Calculated properties

Formula, Space group, Theory, Remark, ΔE relative to R32 [meV atom⁻¹]
SnO2, P6222, GGA-PBEsol, doubtful: it includes the strain energy of another functional's geometry, 22.87